Calculated properties

| compound | space group | case | experiment | method | remark | result |
|---|---|---|---|---|---|---|
| ordered Ga0.5Al0.5As(010) surface | Cm | 4.0-Å-thick slab | - | HSE06@PBE | - | theoretical Eg 2.63 eV |
| Bi1 S3 Sb1 | R3m | 2D sheet, 3-layer | - | LDA | doubtful | EA 5.47 eV |
| MnP-type NiSi | Pnma | (100) surface, 7.8 Å film | - | LDA | doubtful: it includes the strain energy of another functional's geometry | surface formation energy 2.56 J/m^2 |
| Ag2 Cu1 Sn1 | P2_1/m | substitutional lead impurity at the silver site (Pb_Ag) (11-fold site), (001) biaxial strain ε∥ = -1.2% (ordered-cell indexing), 25% Pb | - | PBEsol | - | electronic DOS in a window of about ±0.4 eV centered on the Fermi energy 0.331 states/eV per atom |
| dhcp Co(0001) surface | - | 13.9-Å-thick slab | - | PBE | - | electronic DOS in a window of about ±0.2 eV centered on the Fermi energy 0.845 states/eV per atom; electron spin polarization in an energy window around EF -62.41 %; maximum local spin moment 1.723 Bohr magnetons |
| Al2ZnO4 spinel | - | - | formation enthalpy -2067 kJ/mol (cubic) | PBE | - | formation energy from the elements -2.63 eV atom⁻¹ |
| Mg1 N2 Sn1 | P-6m2 | substitutional sulfur impurity at the nitrogen site (S_N) (next to 3 Mg and 2 Sn), substitution level 1/16 | - | PBE | - | lattice parameter along the a axis 3.764 Å; unit-cell parameter c 4.545 Å; mean dopant–neighbour distance over the 5 closest atoms 2.440 Å; relative change in volume per atom 4.812 % |
| half-Heusler NiMnSb | F-43m | - | a = 5.9 Å (C1) | PBE | - | lattice parameter along the a axis 5.909 Å |